Computed values

formula & system & functional & remark & dopant scattering potential for electrons (rms matrix element times cell volume, between states 0.93 Å⁻¹ apart and 0.88 eV from the band edge) [eV Å³] \\
\hline
S-doped InP (F-43m, 3.1×10²⁰ cm⁻³, 1.56% of P sites substituted) & periodic array of neutral dopants, at the undoped r2SCAN+rVV10 lattice, no spin-orbit coupling & TASK on r2SCAN geometries & not checked against measurements & 140 \\